## Pt4InP in P4/mmm, neutral Pt vacancy, 24-atom cell, from the pure elements
r²SCAN results
formation enthalpy: 1.14 eV

## Pb2Cd2S3Te in Cm, (010) surface, 8.2 Å film
GAM results
EA: 3.19 eV

## MgPt3 in Pm-3m
HISS results
mean density of states in a window of roughly ±0.2 eV centred on EF: 0.633 states/eV per atom
Fermi-surface average of vF: 5.930 10⁵ m/s

## HfSn2S3Se3 in R3, neutral vacancy on the Hf sublattice (V_Hf), 36-atom host supercell
HSE06+D3(BJ) results
theoretical largest energy gap near the Fermi level: 0.417 eV
theoretical energy separation between the highest filled and lowest empty states: 0.000 eV
total magnetization of the cell: 4 μB
maximum local spin moment: 0.634 μB

## Na4UO5(001) surface in I4/m, 4.6 Å thick film
PBEsol+U results
E_vac − E_VBM: 4.35 eV

## TaFe4Zn in F-43m, neutral vacancy on the Ta sublattice (V_Ta), 24-atom cell, μi = μi(pure element)
OFR2 results
remark: doubtful: it includes the strain energy of another functional's geometry
formation enthalpy: 3.86 eV

## Ru4Rh5 in I4/mmm, (110) surface, 11.3 Å film
vdW-DF3-opt1 results
remark: doubtful: it includes the strain energy of another functional's geometry
γ_surf: 3.53 J/m^2

## Sn4BiAsP in P21/m
MACE-MPA-0 (machine-learned potential) results
remark: doubtful: it relaxed to a cell whose proportions differ from the given one's by over 8%
atomic volume: 26.9 Å^3/atom

## NbPd6Zn in P4/mmm, neutral Nb antisite on the Zn site (Nb_Zn), 32-atom host supercell
HSE06 results
mean density of states in a window of roughly ±0.4 eV centred on EF: 0.231 states/eV per atom

## CsZnAs in C2/m, P substituting for As (P_As), on 1 of 12 sublattice sites
AM05 results
remark: doubtful: it includes the strain energy of another functional's geometry
energy of substitution: 0.10 eV

## SrCaAuAg(110) surface in F-43m, 5.2 Å thick film
HSE06 results
remark: doubtful: it includes the strain energy of another functional's geometry
γ_surf: 0.44 J/m^2

## BaScCuSe3 in P21/m
AM05 results
theoretical minimum vertical band gap: 0.502 eV

## YPd4Zn8 in C2/m, neutral vacancy on the Zn sublattice (V_Zn) (site 2 of 4), 26-atom cell, μi = μi(pure element)
GGA-PBEsol results
formation enthalpy: 1.10 eV

## Na2YAgI6 in R3, neutral Na interstitial (Na_i), 30-atom host supercell
vdW-DF2 results
remark: doubtful: the moment doesn't fit the electron count, so bands are partly filled on this k-mesh
total magnetization of the cell: 0.621 μB
maximum local spin moment: 0.101 μB

## TiCoSi(010) surface in P21/m, 7.3 Å thick film
PET-OMat-S (machine-learned potential) results
γ_surf: 2.50 J/m^2

## Ca3Pt2Rh2Ge4 in Immm
r2SCAN+D3(BJ)-ATM results
mean density of states in a window of roughly ±0.4 eV centred on EF: 0.376 states/eV per atom

## YIn3Te4 in R-3m, neutral vacancy on the Te sublattice (V_Te) (next to 3 In and 3 Y), 32-atom cell, μi = μi(pure element)
HSE06 results
remark: doubtful: it includes the strain energy of another functional's geometry
formation enthalpy: 2.87 eV

## SrV2O5 in P21/m, Y substituting for Sr (Y_Sr), on 1 of 4 sublattice sites
PBEsol+DMFT results
maximum dynamically screened moment of a d shell in the paramagnetic state: 1.229 μB
maximum short-time (τ = 0) d-shell moment: 1.734 μB

## A15 Nb3Al in Pm-3n, Co substituting for Nb, 1 in 24
GGA-PBEsol results
energy of substitution: 0.00 eV

## Rb2Sb2SSe3 in P1, As substituting for Se (As_Se) (site 1 of 3), on 1 of 12 sublattice sites
r2SCAN+rVV10 results
remark: doubtful: it includes the strain energy of another functional's geometry
energy of substitution: 1.88 eV

## t-HfO2(101) surface, 14.6 Å thick film
HISS+SOC results
theoretical band gap Eg: 6.72 eV
measured: bulk HfO2 (phase not stated): band gap = 5.5 eV (approximate)

## SrCaW2O8 in P2
GGA-PBEsol results
average distance from Sr to its 8 nearest neighbors: 2.548 Å
average distance from Ca to its 8 nearest neighbors: 2.503 Å

## Rb4HfTe4 in I-42m
r2SCAN+SOC results
electron effective mass: 0.99 m_0

## BaAg2HfSe4 in I222
sX-LDA results
theoretical minimum vertical band gap: 1.819 eV